Simulation summary

With GGA-PBEsol, we obtain for PdPtTe2 (No. 164) (under 1 GPa) a theoretical band gap of 0.00 eV. Calculations on MgAgAs-type TiPtGe with HSE06 yield a theoretical band gap of 1.71 eV.